Calculated properties

Q: What does HSE06 give for C on O's site next to Mg on Hf's site in monoclinic HfO2 (P21/c) (charge 0, spin 1, on the O site with 3 Hf at a mean 2.08 Å, about C1 symmetry, nucleus: Mg with 6 O at 1.99 to 2.31 Å and 1 C at 2.36 Å, part of the defect, 2.36 Å from the atom with the most spin) (remark: the ground state is unsure; the sign means little, as η is near 1)?
A: The quadrupole coupling eQVzz/h of ²⁵Mg is 4.04 MHz and the field-gradient asymmetry η is 0.91.

Q: What does PBEsol on HSE06 geometries give for Mg on Si's site next to interstitial Li in alpha-quartz SiO2 (P3221) (charge +1, spin 1, about C2 symmetry, nucleus: Mg with 4 O at 1.87 to 1.96 Å and 1 Li at 2.58 Å, part of the defect, 1.96 Å from the atom with the most spin) (remark: the ground state is unsure)?
A: The quadrupole coupling eQVzz/h of ²⁵Mg is 4.86 MHz and the net spin on the atom (in its Voronoi cell) is -0.005 electrons.

Q: What does DD-PBE0 on HSE06 geometries give for the vacancy-nitrogen pair (VMg–NO) in MgO (Fm-3m) (charge -1, spin 1, about C2v symmetry, nucleus: Mg with 5 O at 2.03 to 2.15 Å and 1 N at 2.19 Å, 2.19 Å from the atom with the most spin, mean of 4 alike)?
A: The quadrupole coupling eQVzz/h of ²⁵Mg is -3.19 MHz and the net spin on the atom (in its Voronoi cell) is 0.010 electrons.